rhombohedral intermetallic Li4PdCdIn2 (R3m, no. 160), substitutional Mg impurity at the Cd site (MgCd), 1 of 4 replaced by GGA-PBE -> D(E) averaged from about 0.4 eV below to about 0.4 eV above EF 0.345 states/eV per atom
TaMoS4 (P-6m2), Sb substituting for Mo, 1 in 4 by LAK (remark: doubtful) -> D(E) averaged from about 0.4 eV below to about 0.4 eV above EF 0.420 states/eV per atom
ZrNbCN (R3m) by LAK -> D(E) averaged from about 0.4 eV below to about 0.4 eV above EF 0.305 states/eV per atom
trigonal Sn6C5Ge (P3m1, no. 156), substitutional P impurity at the Sn site (PSn) (site 2 of 6), 1 of 18 replaced by r²SCAN -> D(E) averaged from about 0.4 eV below to about 0.4 eV above EF 0.135 states/eV per atom
cubic YPtGe (yttrium platinum germanide) (F-43m, no. 216) by GGA-PBEsol -> D(E) averaged from about 0.4 eV below to about 0.4 eV above EF 0.942 states/eV per atom, elastic modulus C11 160.2 GPa, elastic modulus C12 82.33 GPa, elastic modulus C44 -10.08 GPa
monoclinic NbW2MoS8 (niobium tungsten molybdenum sulfide) (Cm, no. 8) by GFN1-xTB (tight binding) -> D(E) averaged from about 0.4 eV below to about 0.4 eV above EF 0.296 states/eV per atom
tetragonal SrNi2As2 (strontium nickel arsenide) (I4/mmm, no. 139), neutral interstitial As (As_i), (001) biaxial strain ε = +1.2% (indexed on the ordered crystal's axes), 25 atoms per cell by GGA-PBE -> D(E) averaged from about 0.4 eV below to about 0.4 eV above EF 0.609 states/eV per atom
CrB-type NbB by GGA-PBE -> D(E) averaged from about 0.4 eV below to about 0.4 eV above EF 0.234 states/eV per atom
trigonal Na3As2PH18 (P-3m1, no. 164) by GGA-PBE -> D(E) averaged from about 0.4 eV below to about 0.4 eV above EF 0.046 states/eV per atom, energy of mixing ΔE_mix (reference states: NaPH6 and NaAsH6, both in space group R-3m) 1.586 meV/atom
hexagonal ZrWN2 (zirconium tungsten nitride) (P-6, no. 174) by r²SCAN -> D(E) averaged from about 0.4 eV below to about 0.4 eV above EF 0.153 states/eV per atom
zinc-blende Sn0.5Ge0.5, substitutional Al impurity at the Sn site (AlSn), 1 of 16 replaced by optB88-vdW (remark: doubtful) -> D(E) averaged from about 0.4 eV below to about 0.4 eV above EF 0.119 states/eV per atom
trigonal In2GaSbAs2 (P3m1, no. 156), substitutional Sn impurity at the As site (SnAs) (next to 3 Ga and 1 In), 1 of 8 replaced by LDA -> D(E) averaged from about 0.4 eV below to about 0.4 eV above EF 0.144 states/eV per atom